Task: estimate the r2SCAN+rVV10 result for SbSe2 (space group C2/m).
Answer: shear modulus 14 GPa and Young's modulus 35 GPa

Task: estimate the r2SCAN+rVV10 result for the (010) face of Sm2Cd3Sn3 (space group Pmmm).
Answer: surface energy 0.94 J/m2

Task: estimate the DD-r2SCANH with spin-orbit coupling result for BiTa3O9 (space group Pnma).
Answer: theoretical band gap 4.44 eV

Task: estimate the r2SCAN result for the (001) surface of Ba2HfO4 (space group I4/mmm).
Answer: adsorption energy of whole H2O in the try's functional -0.95 eV

Task: estimate the r2SCAN result for Ag7Al3 (space group Pmmn) (slab: large) (remark: −0.03 eV on another face).
Answer: adsorption energy of O by r2SCAN -0.979 eV

Q: What does r2SCAN+rVV10 give for the (331) face of Gd2Os (space group Fm-3m)?
A: The work function is 3.05 eV.

Q: What does r2SCAN+rVV10 give for the (211) face of Ca2Au2Bi (space group P4/mbm)?
A: The work function is 3.57 eV.

Task: estimate the r2SCAN result for ZrNi4Ge2 (space group P42/mnm).
Answer: bulk modulus 185 GPa